Simulation summary

Task: estimate the DFT-r2SCAN result for BaCo$_{2}$O$_{3}$ (I4$_{1}$/amd).
Answer: ΔE$_{f}$ -1.7 eV/atom

Q: What does r2SCAN+rVV10 give for Ta$_{2}$NO$_{7}$ (P-1)?
A: The ΔE$_{f}$ is -2.2 eV/atom.